Simulation summary

Calculations on an O atom (bonded to 2 In, 1 Ga and 1 Zn; 2.72 Å from the defect) at an O vacancy holding two H (charge 0; as two H on metals; the missing O was bonded to 3 In and 1 Zn; nearest metals Zn at 2.1 Å, In at 2.2 Å, In at 2.3 Å, In at 2.5 Å and Zn at 3.1 Å) in amorphous In-Ga-Zn oxide (In:Ga:Zn = 4:2:3) with r2SCAN (remark: such values missed their lab check; a learned potential made the glass) yield a quadrupole coupling C_Q of ¹⁷O of -2.02 MHz and a field-gradient asymmetry η of 0.62. Calculations on the etch step (*O)3Si(SH) + H2O(g) → (*O)2Si(OH)(SH) + *OH (H2O breaking the Si-O back bond) on hydroxylated (101) face of α-cristobalite (SiO2) bearing 4.9 Q³ silanols per nm² (simulation cell of 1.63 nm²) with HSE06-D3(BJ)//r2SCAN+rVV10 with a ωB97M-V cluster correction (remark: not checked against measurements) yield an adsorption energy before reaction (negative if bound) of -0.55 eV and a reaction energy (from the separated reactants to the product) of 0.98 eV. With a collision-limit estimate on ωB97M(2)//PBE0-D3(BJ), we obtain for the gas-phase reaction ZrI → Zr + I (remark: not checked against measurements; spin-orbit coupling is treated only roughly; a ground state's spin is unsure) a log10 of an upper bound on the high-pressure rate constant in s⁻¹ (200 °C) of -20.3, a log10 of an upper bound on the high-pressure rate constant in s⁻¹ (300 °C) of -14.3 and a log10 of an upper bound on the high-pressure rate constant in s⁻¹ (400 °C) of -10.0. With rev-vdW-DF2//r2SCAN+rVV10, we obtain for EtSH adsorbed on fluorinated wurtzite ZnO(10-10), with 11.9 F per nm² (undissociated, 0.75 molecules/nm²) (remark: not checked against measurements; the surface is metastable, as it has a lower form; a bond of the surface opens) an adsorption energy (negative if bound) of -1.09 eV.